Computed values

Q: What does DFT-PBE give for the (010) surface of SnS in Pnma (8.1 Å film)?
A: The electron affinity (EA) is 3.99 eV.
When SnS (Pnma) is measured, the electron affinity is 3.65 eV (single crystal, 300 K, XPS and IPES).

Task: estimate the DFT-PBEsol result for a (1 0 1) slab of Zr-Ni compound Zr2Ni in I4/mcm (4.0-Å-thick slab).
Answer: mean density of states in a window of roughly ±0.2 eV centred on E_F 1.177 states/eV per atom

Task: estimate the DFT-PBE result for KBiS2 (potassium bismuth sulfide) in R-3m.
Answer: formation energy from the elements -0.81 eV per atom

Q: What does DFT-r2SCAN give for Ti substituting for Sc in ScRu2 in P63/mmc (8.33% Ti)?
A: The a-axis length is 5.086 Å, the c lattice constant is 8.625 Å, the mean distance between the dopant and its 16 nearest neighbours is 3.026 Å and the lattice volume change on a per-atom basis is -0.597 %.

Task: estimate the PBE+D3(BJ) result for a free-standing 2D crystal of GeSSe in P3m1 (3 ML).
Answer: cleaving energy 0.39 J m⁻²

Q: What does DFT-PBEsol give for the Ge_Ga defect in CuPt-ordered GaAlAs2 (substituted fraction x = 1/7)?
A: The a-axis length is 4.024 Å, the c lattice constant is 19.71 Å, the mean distance between the dopant and its 4 nearest neighbours is 2.510 Å and the lattice volume change on a per-atom basis is 0.890 %.

Q: What does DFT-PBE give for a (0 1 0) slab of InGa2Al2As5 (indium gallium aluminum arsenide) in Cm (4.1-Å-thick slab)?
A: The nearest-neighbor distance averaged over all atoms is 2.447 Å, the separation of the film's two opposite outermost atomic planes is 2.829 Å and the shortest interatomic distance is 2.416 Å.

Task: estimate the DFT-PBEsol result for the Ni-Sn compound Ni3Sn4 in C2/m.
Answer: mean density of states in a window of roughly ±0.2 eV centred on E_F 0.403 states/eV per atom

Task: estimate the rev-vdW-DF2 result for W2S3Se in P3m1.
Answer: computed widest gap in the density of states around E_F 0.814 eV and computed energy gap between occupied and unoccupied states 0.814 eV

Task: estimate the DFT-PBEsol result for a (11-20) slab of GaAl2P3 (gallium aluminum phosphide) in P3m1 (3.9-Å-thick slab).
Answer: surface energy γ 0.78 J m⁻²

Q: What does DFT-r2SCAN give for the V_S⁰ defect (site 1 of 3) in Cd4S3Se in P3m1 (pure-element reservoirs, 32-atom supercell)?
A: The E_form is 3.11 eV.

Task: estimate the DFT-r2SCAN result for the As_S defect (site 2 of 3) in TaMoS3Se in P3m1 (8.33% As doping) (remark: doubtful: the cells may differ in a second way, such as a distortion that only some of them made, so their differences needn't come from the stated change).
Answer: mean density of states in a window of roughly ±0.4 eV centred on E_F 0.410 states/eV per atom

Q: What does vdW-DF2 give for the (100) surface of rutile VO2 in P42/mnm (11.3 Å film)?
A: The mean density of states in a window of roughly ±0.2 eV centred on E_F is 0.411 states/eV per atom, the spin polarization near the Fermi level is 98.25 % and the largest atomic spin magnetic moment is 1.284 μ_B.

Q: What does PBE+D3(BJ) give for ZnBi2Se4 (zinc bismuth selenide) in R-3m?
A: The formation energy from the elements is -0.40 eV per atom.

Q: What does DFT-PBE give for a neutral O interstitial in YGaAl2N4 in P3m1 (32-atom cell, from the pure elements)?
A: The E_form is -0.68 eV.

Q: What does PBEsol+D3 give for MgIn2Se4 in R-3m (remark: doubtful: the gap is so narrow that the bands may be inverted)?
A: The electron effective mass is 0.08 m_e.

Task: estimate the DFT-PBEsol result for Sc4InN5 (scandium indium nitride) in R-3m.
Answer: static ε_r 50.4

Q: What does HSEsol give for a free-standing 2D crystal of BiVP2Br2 in Pm (2 ML)?
A: The magnetic moment per atom is 0.09 μB per atom.

Q: What does DFT (LDA) give for Hf substituting for Ta in TaNbO5 in Pmc21 (1 in 4) (remark: doubtful: it includes the strain energy of another functional's geometry)?
A: The substitution energy is 1.05 eV.

Q: What does PBE+D3(BJ) give for SnPtS4 (tin platinum sulfide) in P-3m1 (at a (0001) biaxial strain of +2%)?
A: The a-axis length is 3.687 Å and the c lattice constant is 10.34 Å.

Task: estimate the DFT-r2SCAN result for TaAsCl in R3m.
Answer: mean density of states in a window of roughly ±0.2 eV centred on E_F 0.471 states/eV per atom and average electron speed at the Fermi level 4.078 10⁵ m/s

Q: What does DFT-PBEsol give for the Zr_Nb defect in Li2BiNbO6 (lithium bismuth niobium oxide) in R-3 (substituted fraction x = 1/4) (remark: doubtful: the moment doesn't fit the electron count, so bands are partly filled on this k-mesh)?
A: The total magnetization of the cell is 0.807 μ_B and the largest atomic spin magnetic moment is 0.048 μ_B.

Q: What does PET-OMAD-S (machine-learned potential) give for HfZrN2 (hafnium zirconium nitride) in C2/m?
A: The K_0 is 253 GPa.

Q: What does revPBE give for SnSiGe2 in P-4m2?
A: The mean density of states in a window of roughly ±0.4 eV centred on E_F is 0.053 states/eV per atom and the energy relative to the composition-weighted average of SiGe and SnGe in their F-43m forms is 48.48 meV atom⁻¹.